DFT results

| Compound | Space group | Method | Remark | Energy of mixing from WTi3O8 and WHf3O8 in the C222 structure [meV/atom] |
|---|---|---|---|---|
| WHfTi2O8 | P2 | DFT-r2SCAN | doubtful: it includes the strain energy of another functional's geometry | -15.70 |